| crystal | symmetry | case | theory | remark | result |
|---|---|---|---|---|---|
| MoReSe4 (molybdenum rhenium selenide) | P-6m2 | - | DFT (LDA) | - | density of states within about 0.2 eV of the Fermi level 0.556 states/eV per atom |
| CoAl3 intermetallic | P4/mmm | (001) biaxial strain, ε = +2.4% | DFT (LDA) | - | density of states within about 0.2 eV of the Fermi level 0.510 states/eV per atom; mean Fermi velocity 5.215 10⁵ m/s; mean in-plane stress, positive in tension 4.347 GPa |
| zinc telluride | P6_3/mmc | - | DFT (PBEsol) | - | density of states within about 0.2 eV of the Fermi level 0.278 states/eV per atom; mean Fermi velocity 5.727 10⁵ m/s |
| WReO6 (tungsten rhenium oxide) | P4/mmm | (001) biaxial strain, ε = +1.5% | DFT (PBEsol) | - | density of states within about 0.2 eV of the Fermi level 0.174 states/eV per atom |
| Pr3GaC (praseodymium gallium carbide) | Pm-3m | - | DFT (PBE) | - | density of states within about 0.2 eV of the Fermi level 3.915 states/eV per atom; spin polarisation near the Fermi level 83.55 %; largest spin moment on one atom 1.853 μB |
| AuInSn3 intermetallic | Cc | under uniaxial strain of -0.5% in the [001] direction | DFT (r2SCAN) | - | density of states within about 0.2 eV of the Fermi level 0.366 states/eV per atom; energy relative to the unstrained cell 0.112 meV/atom; uniaxial stress, positive in tension -0.244 GPa |
| Ni2GaAl2 | P3m1 | - | DFT (PBE) | - | density of states within about 0.2 eV of the Fermi level 0.267 states/eV per atom |
| hexagonal close-packed palladium | - | - | DFT (PBE) | - | density of states within about 0.2 eV of the Fermi level 2.442 states/eV per atom; mean Fermi velocity 2.350 10⁵ m/s |
| BaZrAl4Ge4 (barium zirconium aluminum germanide) | P2/m | (001) biaxial strain, ε = -1.5% | DFT (r2SCAN) | - | density of states within about 0.2 eV of the Fermi level 0.376 states/eV per atom |
| WMoCo6 | P-6m2 | at 15 GPa | DFT (r2SCAN) | - | density of states within about 0.2 eV of the Fermi level 0.588 states/eV per atom; spin polarisation near the Fermi level 7.18 %; largest spin moment on one atom 0.552 μB |
| LiPd intermetallic | P-6m2 | - | DFT (PBEsol) | - | density of states within about 0.2 eV of the Fermi level 0.331 states/eV per atom; mean Fermi velocity 7.409 10⁵ m/s |
| PdMoTe4 | P2/m | - | rev-vdW-DF2 | - | density of states within about 0.2 eV of the Fermi level 0.749 states/eV per atom |
| KAgPbN2 (potassium silver lead nitride) | P-4m2 | - | DFT (PBE) | - | density of states within about 0.2 eV of the Fermi level 1.023 states/eV per atom |
| RuIrCo2 intermetallic | C2/m | under uniaxial strain of -0.8% in the [010] direction | DFT (PBE) | - | density of states within about 0.2 eV of the Fermi level 1.436 states/eV per atom; mean Fermi velocity 3.330 10⁵ m/s; spin polarisation near the Fermi level -8.26 %; largest spin moment on one atom 1.193 μB; energy relative to the unstrained cell 1.046 meV/atom; uniaxial stress, positive in tension -3.344 GPa |
| W3Mo intermetallic | P2/m | - | DFT (r2SCAN) | - | density of states within about 0.2 eV of the Fermi level 0.429 states/eV per atom |
| NaSnHBr2 | P4/mmm | - | DFT (LDA) | - | density of states within about 0.2 eV of the Fermi level 0.173 states/eV per atom |
| Zr2Ti2NbN5 (zirconium titanium niobium nitride) | C2/m | (001) biaxial strain, ε = -1% | DFT (r2SCAN) | - | density of states within about 0.2 eV of the Fermi level 0.376 states/eV per atom; energy relative to the unstrained cell 3.786 meV/atom; mean in-plane stress, positive in tension -5.430 GPa |
| NbWS3Se | P3m1 | (0001) biaxial strain, ε = -1.5% | rev-vdW-DF2 | - | density of states within about 0.2 eV of the Fermi level 0.451 states/eV per atom; energy relative to the unstrained cell 7.223 meV/atom; mean in-plane stress, positive in tension -3.903 GPa |
| Zn3Sb2 | Pn-3m | at 4.5 GPa | SCAN | doubtful | density of states within about 0.2 eV of the Fermi level 0.245 states/eV per atom |
| HfTi3Si3Ge | Pm | - | optB88-vdW | - | density of states within about 0.2 eV of the Fermi level 0.311 states/eV per atom |
| WTiS3Se | - | sheet | DFT (PBEsol) | - | density of states within about 0.2 eV of the Fermi level 0.506 states/eV per atom |
| tungsten mononitride | P6_3mc | under 8 GPa pressure | r2SCAN+SOC | - | density of states within about 0.2 eV of the Fermi level 0.639 states/eV per atom; mean Fermi velocity 3.934 10⁵ m/s |
| C54 TiSi2 | Fddd | at 6 GPa | WC | - | density of states within about 0.2 eV of the Fermi level 0.353 states/eV per atom |
| AgCuAu2Sn2 intermetallic | Immm | under uniaxial strain of -1.5% in the [001] direction | PBE+D3(BJ) | - | density of states within about 0.2 eV of the Fermi level 0.325 states/eV per atom |